First-principles data

r2SCAN-D4//PBE0-D3(BJ) run on gas-phase reaction PMe3 + NH3 → PMe2(NH2) + CH4 (remark: not checked against measurements) finished: heat of reaction at 298 K (ΔH, negative if exothermic) = -21.7 kJ/mol